First-principles data

PBEsol+D3(BJ) run on monoclinic Sr6TeSe2I6 (space group #12) (remark: doubtful: it includes the strain energy of another functional's geometry) finished: ΔE_mix vs. R-3m Sr2TeI2 and R-3m Sr2SeI2 = 5.057 meV atom⁻¹